Simulation summary

| Crystal | Symmetry | Functional | E_f [eV per atom] |
|---|---|---|---|
| Ca4SbTe2Br | Cccm | r2SCAN | -1.78 |